DFT results

r²SCAN with spin–orbit coupling run on CuNbF₆ in Fm3̄m, #225, hole carriers (remark: The undoped crystal's own electrons and holes change the coefficient by 10 μV/K or more up to 10¹⁹ per cm³ at 600 K and up to 10²⁰ at 900 K, and the second set's often at heavier doping and lower temperature too. Those values hang on the gap, and on giving electrons and holes the same relaxation time. r2SCAN usually makes a gap too narrow. HSE06 gives these bands a gap of 1.89 eV) finished: thermoelectric power (TEP) at 900 K with doping of 1e+18 per cubic centimetre = 300 μV/K, thermoelectric power (TEP) at 900 K with doping of 1e+19 per cubic centimetre = 305 μV/K, thermoelectric power (TEP) at 900 K with doping of 1e+20 per cubic centimetre = 336 μV/K, thermoelectric power (TEP) at 900 K with doping of 1e+21 per cubic centimetre = 282 μV/K
r²SCAN run on 15R-SiC finished: frequency of the strongest Raman-active phonon = 788 cm^-1, percent area of the most intense Raman band = 33, scattering efficiency per unit path length and solid angle of the strongest Raman peak = 51 ×10⁻⁹ per cm per sr, summed Raman efficiency ΣS_i (all peaks) = 150 ×10⁻⁹ per cm per sr, directionally averaged high-frequency permittivity = 6.61; vs measured: electronic permittivity = 6.52 (15R, in the basal plane, 300 K)